- am-In2O3, In atom (bonded to 5 O at 2.08 to 2.24 Å) (the lower in coupling of 2 such), quenched structure 3, no defects: HSE06 on r2SCAN geometries (remark: such values missed their lab check, which had only other elements; a learned potential made the glass) ¹¹⁵In nuclear quadrupole coupling constant (C_Q) 103 MHz
- Al(CH3CH(CH2)CH3)Br2(ad) dissociation to AlBr2(ad) + CH3CH(CH2)CH3(ad) over Al3Ta(110) (Al termination): harmonic transition-state theory on optB88-vdW//rev-vdW-DF2 (remark: the same calculation in rev-vdW-DF2 missed its lab check on barriers) decadic logarithm of the forward rate coefficient in s⁻¹ at 200 °C 6.6, decadic logarithm of the forward rate coefficient in s⁻¹ at 300 °C 7.7, decadic logarithm of the forward rate coefficient in s⁻¹ at 400 °C 8.4, lg(k_rev/s⁻¹) at 300 °C, site-normalised, unit coverages 11.8, log10 of the fraction of gas-phase collisions with the surface that lead to reaction at 300 °C 0.0
- Si(001)-2x1:H containing one C atom in the subsurface position right below the reaction site, reaction H* + H* → H2(g) (recombinative desorption) at the two atoms of one dimer (Si-H and Si-H), lateral cell area of 2.36 nm²: transition-state theory on rev-vdW-DF2//r2SCAN+rVV10 (remark: r2SCAN+rVV10 missed its lab check on barriers) log10 k (k in s⁻¹) at 400 °C -4.7, log10 k (k in s⁻¹) at 600 °C -0.6, log10 k (k in s⁻¹) at 800 °C 2.1, log10 k (k in s⁻¹) at 1000 °C 3.9
- Si0.5Ge0.5(100)-(2×1), with one Cl on each dimer atom, recoil ejection of SiCl from the surface, kick along the outward normal to the group SiCl as a whole, which has 3 Si-Ge bonds to the surface and whose Si lies 2.03 Å below the highest atom, 1.22 nm² cell at 0 K: r2SCAN molecular dynamics (remark: not checked against measurements; the threshold for a recoil of one of its atoms alone could be quite different) recoil energy threshold 7.35 eV, recoil threshold in units of the frozen-atom removal energy 1.31
- Pt (Fm-3m), H–vacancy complex, vacancies in thermal equilibrium, H2 partial pressure of 1 bar, neglecting compound formation: PBEsol on rescaled r2SCAN geometries (remark: not checked against measurements; run without spin, though r2SCAN would give the crystal moments) common logarithm of the equilibrium H-to-host atom ratio in solid solution at 100 °C -11.5, common logarithm of the equilibrium H-to-host atom ratio in solid solution at 400 °C -7.5, common logarithm of the equilibrium H-to-host atom ratio in solid solution at 800 °C -5.6
- AlSb (F-43m), P on Sb's site, neutral, 1e20 defects/cm³: PBEsol (partly with r2SCAN force constants) + T-matrix and Boltzmann transport (remark: the same calculation in r2SCAN missed its lab check) average phonon-defect scattering rate at 0.5 THz 0.052 ns⁻¹, average phonon-defect scattering rate at 1 THz 1.0 ns⁻¹, average phonon-defect scattering rate at 1.5 THz 11 ns⁻¹, average phonon-defect scattering rate at 2 THz 54 ns⁻¹, average phonon-defect scattering rate at 3 THz 130 ns⁻¹
- electron-induced loss of a singly charged chlorine cation from gas-phase SiCl2(NH3) leaving neutral SiCl(NH3) and 2 free electrons: B2GP-PLYP-D3(BJ)//ωB97X-D3(BJ) (remark: not checked against measurements) thermodynamic threshold energy at 0 K 17.29 eV
- HCl-covered MgO(100) (11.4 HCl/nm², initially bare), A = 1.41 nm² per surface cell: r2SCAN+rVV10 (remark: a rebuilt layer, which a real surface needn't reach; from a provisional projection) ICOHP_avg(Cl–Mg) for introduced Cl bound to 2 Mg (the highest of them more than 0.6 Å above that Cl) -1.30 eV, mean ICOBI per Cl–Mg bond for added Cl coordinated to 2 Mg and lying more than 0.6 Å below at least one of them 0.16